BeZnSe2 (P-4m2); DFT-PBEsol; energy relative to the Pmn21 phase: 6.13 meV/atom